Computed values

## CaPd4Sn2 [I4/mcm], (101) surface, 5.8 Å film
DFT (r2SCAN) results
surface energy σ: 1.1 J m-2

## Fe-Ga-Al compound Fe₃GaAl [R3̄m], (101̄1) surface plane, thickness t = 4.2 Å
PET-OMat-S (machine-learned potential) results
surface energy σ: 1.7 J m-2

## Zr2IrPtSi2 [Pmn21], (100) surface, 7.8 Å film
r²SCAN+rVV10+SOC results
surface energy σ: 2.7 J m-2

## Mg-Ru-Pt-Sn compound Mg₃Ru₂PtSn₃ [P6̄2m], (101̄0) surface plane, thickness t = 19.4 Å
hybrid DFT (HSE06) results
remark: doubtful: it includes the strain energy of another functional's geometry
surface energy σ: 1.2 J m-2

## TaRh2 [Cmcm], (001) surface, 9.7 Å film
hybrid DFT (HSE06) results
remark: doubtful: it includes the strain energy of another functional's geometry
surface energy σ: 2.7 J m-2

## WC-type ruthenium monoboride, (112̄0) surface plane, thickness t = 9.9 Å
DFT (r2SCAN) results
surface energy σ: 3.1 J m-2

## Ni-Sn compound NiSn₄ [P4/nbm], (100) surface plane, thickness t = 12.5 Å
N12 results
remark: doubtful: it includes the strain energy of another functional's geometry
surface energy σ: 0.8 J m-2

## RbAg2Cl3 [Immm], (010) surface, 8.2 Å film
SCAN+rVV10 results
remark: doubtful: it includes the strain energy of another functional's geometry
surface energy σ: 0.3 J m-2

## TiTaNb2N4 [P4mm], (110) surface, 6.5 Å film
DFT (r2SCAN) results
surface energy σ: 1.5 J m-2

## lithium lanthanum arsenide Li₃LaAs₂ [P3̄m1], (101̄0) surface plane, thickness t = 11.2 Å
vdW-DF2 results
remark: doubtful: it includes the strain energy of another functional's geometry
surface energy σ: 1.1 J m-2

## Sr-Ca-Ag compound SrCaAg [C2/m], (001) surface plane, thickness t = 21.7 Å
r²SCAN+SOC results
surface energy σ: 0.6 J m-2

## MgLaGa2Al [I-4m2], (100) surface, 6.5 Å film
r²SCAN+SOC results
remark: doubtful: it includes the strain energy of another functional's geometry
surface energy σ: 1.2 J m-2

## AuAsTe [C2/m], (100) surface plane, thickness t = 17.7 Å
DFT (LDA) results
remark: doubtful: it includes the strain energy of another functional's geometry
surface energy σ: 0.4 J m-2

## Mg-Hf-Zr-Pd compound MgHfZrPd [P4mm], (110) surface plane, thickness t = 11.5 Å
HISS results
remark: doubtful: it includes the strain energy of another functional's geometry
surface energy σ: 1.7 J m-2

## hafnium palladium silicide HfPdSi [P2₁/m], (010) surface plane, thickness t = 5.8 Å
rev-vdW-DF2 results
remark: doubtful: it includes the strain energy of another functional's geometry
surface energy σ: 2.5 J m-2

## Pt₅PdGe₂Si [Amm2], (010) surface plane, thickness t = 5.7 Å
DFT-PBEsol results
surface energy σ: 1.6 J m-2